| formula | case | theory | remark | result |
|---|---|---|---|---|
| bare Mo(110) | reaction Cu(acac)2 → Cu(acac)* + acac* (dissociative adsorption), 1.12 nm² cell | rev-vdW-DF2//r²SCAN+rVV10 | not checked against measurements; a bond of the adsorbed molecule has already changed | adsorption energy before reaction (negative if bound) -5.40 eV |
| clean GaAs(001) with the β2(2×4) reconstruction | reaction Si2H6(g) → SiH3* + SiH3* (dissociative adsorption; SiH3 goes to the Ga atom and SiH3 to the As atom) at a threefold atom at the trench's edge and the dimer atom that it bears (bare Ga and bare As), surface supercell of 2.55 nm² | rev-vdW-DF2//r²SCAN+rVV10 | not checked against measurements | adsorption energy before reaction (negative if bound) -0.50 eV; reaction energy relative to the separated reactants -0.93 eV |
| Ge(110), with one H on each top Ge atom | etch step (*Ge)(*GeH)2Ge• + NF3(g) → (*Ge)(*GeH)2GeF + NF2(g) (the dangling bond taking F from NF3), 1.36 nm² cell | RPBE//r²SCAN+rVV10 | not checked against measurements | reactant adsorption energy (negative if bound) 0.07 eV; energy of reaction for infinitely separated reactants and products -2.08 eV; energy of the adsorbed products relative to the separated reactants -2.01 eV; desorption energy of the gas-phase product -0.07 eV |
| five-coordinate site of GaF3(01-12) | ligand transfer F* + AlCl3 → Cl* + AlFCl2, which hands Cl to a top Ga atom (originally bonded to 5 F), cell area 2.01 nm² | ωB97M-V//r²SCAN+rVV10 | not checked against measurements | adsorption energy before reaction (negative if bound) -2.49 eV |